formula & symmetry & functional & remark & result \\
\hline
BeHg3Se2Te2 & #35 & r2SCAN & - & hole mass (harmonic mean over directions) 0.688 m_e \\
RbY2InS4 & #187 & PBEsol+SOC & - & hole mass (harmonic mean over directions) 0.834 m_e; shear modulus (Hill average) 26.92 GPa; Young's modulus (Hill average) 67.88 GPa; elastic constant C11 83.23 GPa; elastic constant C12 28.87 GPa \\
CaMg5Bi4 & #164 & r2SCAN & - & hole mass (harmonic mean over directions) 0.112 m_e; shear modulus (Hill average) 19.22 GPa; Young's modulus (Hill average) 49.73 GPa; elastic constant C11 71.96 GPa; elastic constant C12 32.48 GPa \\
Ba3Zr2SnO9 & P-3m1 & PBEsol & doubtful & hole mass (harmonic mean over directions) 1.175 m_e \\
HfSi2C3 & #156 & GLLB-SC & - & hole mass (harmonic mean over directions) 0.760 m_e \\
Ba4PbTe5 & I4/mmm & PBEsol & - & hole mass (harmonic mean over directions) 0.410 m_e; shear modulus (Hill average) 17.93 GPa; Young's modulus (Hill average) 45.68 GPa; elastic constant C11 57.60 GPa; elastic constant C12 34.95 GPa \\
ZrSn3S6Se2 & #12 & r2SCAN & doubtful & hole mass (harmonic mean over directions) 0.760 m_e \\
MgSb4O8 & P-1 & r2SCAN & doubtful & hole mass (harmonic mean over directions) 1.958 m_e \\
Li2MgHgF6 & #146 & r2SCAN & doubtful & hole mass (harmonic mean over directions) 3.610 m_e \\
Cu2InAlO4 & #12 & PBEsol & doubtful & hole mass (harmonic mean over directions) 3.116 m_e \\
SrYAgSe3 & #63 & r2SCAN & - & hole mass (harmonic mean over directions) 0.480 m_e \\
LuAuTe2 & R-3m & LAK & - & hole mass (harmonic mean over directions) 0.311 m_e \\
MgB2C2 & #140 & mTASK & doubtful & hole mass (harmonic mean over directions) 0.399 m_e \\
NaAlS2 & #164 & PBEsol & doubtful & hole mass (harmonic mean over directions) 0.760 m_e \\
AgCuAl2S4 & #121 & PBEsol & - & hole mass (harmonic mean over directions) 0.542 m_e; shear modulus (Hill average) 26.94 GPa; Young's modulus (Hill average) 73.03 GPa; elastic constant C11 108.3 GPa; elastic constant C12 76.76 GPa \\
Pb5SnTe6 & C2/m & rev-vdW-DF2 & - & hole mass (harmonic mean over directions) 0.132 m_e; shear modulus (Hill average) 24.46 GPa; Young's modulus (Hill average) 60.57 GPa; Poisson's ratio (Hill average) 0.238; longitudinal speed of sound in a polycrystal 3.079 km/s \\
InGaTe5 & #36 & mTASK & doubtful & hole mass (harmonic mean over directions) 0.383 m_e \\
MgCdZn3Se5 & #44 & AM05 & - & hole mass (harmonic mean over directions) 0.312 m_e \\
CdZn3S3Te & #156 & BEEF-vdW & doubtful: the gap is so narrow that the bands may be inverted & hole mass (harmonic mean over directions) 0.231 m_e \\
LiLuTe2 & R-3m & LDA & - & hole mass (harmonic mean over directions) 0.320 m_e \\
CaAs2N4 & #9 & optB88-vdW & doubtful & hole mass (harmonic mean over directions) 1.211 m_e \\
SrPbTi2O6 & #25 & PBEsol & doubtful & hole mass (harmonic mean over directions) 0.963 m_e \\
Ag2GaAlO4 & #58 & r2SCAN & doubtful: two programs disagree under PBEsol & hole mass (harmonic mean over directions) 2.039 m_e \\
NaSeO4 & P-1 & HSE06 & doubtful & hole mass (harmonic mean over directions) 8.361 m_e \\
SnPb4S2Te3 & #8 & PBEsol & doubtful: the gap is so narrow that the bands may be inverted & hole mass (harmonic mean over directions) 0.110 m_e \\
Zn3AsBrCl2 & #6 & PBEsol & - & hole mass (harmonic mean over directions) 0.287 m_e; shear modulus (Hill average) 12.51 GPa; Young's modulus (Hill average) 32.51 GPa; highest zone-centre vibration of the computed cell 300.2 cm⁻¹; energy of mixing from Zn3AsCl3 and Zn3AsBr3 in the Pm structure 6.066 meV/atom; Poisson's ratio (Hill average) 0.300 \\
MgGa2SeSTe2 & #1 & HSE06 & - & hole mass (harmonic mean over directions) 0.362 m_e; energy of mixing from MgGa2S2Te2 and MgGa2Se2Te2 in the C2 structure 0.651 meV/atom \\
YAgSSe & #35 & PBEsol & - & hole mass (harmonic mean over directions) 0.548 m_e; shear modulus (Hill average) 30.23 GPa; Young's modulus (Hill average) 78.35 GPa; energy relative to the P21 structure 1.73 meV/atom; Poisson's ratio (Hill average) 0.296 \\
BiP3S6 & #11 & r2SCAN+D3(BJ) & - & hole mass (harmonic mean over directions) 0.626 m_e; highest zone-centre vibration of the computed cell 527.1 cm⁻¹ \\
Sc2In2Ga3N7 & R3m & HSE06 & doubtful & hole mass (harmonic mean over directions) 0.642 m_e \\
In2Al4P3As3 & #156 & r2SCAN & - & hole mass (harmonic mean over directions) 0.274 m_e \\
Cs2MgC2O6 & #166 & r2SCAN & doubtful: it relaxed to a cell whose proportions differ from the given one's by over 8% & hole mass (harmonic mean over directions) 1.974 m_e \\